Simulation summary

ZrTi2NiPd3As4 (Pm) by r2SCAN → nearest-neighbour bond length d(Ni–As) 2.33 Å, nearest-neighbour bond length d(Pd–As) 2.42 Å, nearest-neighbour bond length d(Ti–As) 2.58 Å, nearest-neighbour bond length d(Zr–As) 2.73 Å
LaPt<sub>4</sub>Cu (P-6m2, hexagonal) by r2SCAN → 5d orbital population per La atom (occupied states) 2.0, occupied La 5d band centre relative to E<sub>F</sub> -3.45 eV, 4f orbital population per La atom (occupied states) 0.2, occupied La 4f band centre relative to E<sub>F</sub> -2.32 eV, 5d orbital population per Pt atom (occupied states) 9.0, occupied Pt 5d band centre relative to E<sub>F</sub> -3.44 eV
NaSr<sub>2</sub>YSe<sub>4</sub> (P2/m, monoclinic) by HSE06 → calculated smallest direct gap 2.16 eV, calculated band gap including spin-orbit coupling 2.03 eV, calculated minimum direct band gap with spin-orbit coupling 2.03 eV
BaZnGa (Imm2, orthorhombic) by r2SCAN → ρλ product along the least favorable axis 40.5 ×10⁻¹⁶ Ω m²
ordered CaIn<sub>0.5</sub>Ga<sub>0.5</sub> (P4/mmm, tetragonal) by r2SCAN → plasma energy ħω_p 5.81 eV, Fermi velocity v<sub>F</sub> (rms) 9.18 ×10⁵ m/s, λ × ρ<sub>0</sub> 13.8 ×10⁻¹⁶ Ω m², lowest Drude plasma frequency 5.39 eV, largest principal plasma frequency 6.02 eV, resistivity scaling figure of merit ρλ for the best axis 12.7 ×10⁻¹⁶ Ω m²
BaZnSe<sub>2</sub> (Pmc2<sub>1</sub>, orthorhombic) by r2SCAN+rVV10 → splitting of the top two valence bands 0.01 eV
Mg2Cu2Ga3 (C2/m) by r2SCAN → modulus of elasticity in shear 40.1 GPa, E 104 GPa, Poisson's coefficient ν 0.29, ρ 5.69 g/cm^3, bulk modulus B 81.2 GPa, elastic anisotropy index Aᵁ 0.82
LiCrW<sub>2</sub>O<sub>8</sub> (C2/c, monoclinic) by r2SCAN+U → average volume per atom 10.7 Å^3/atom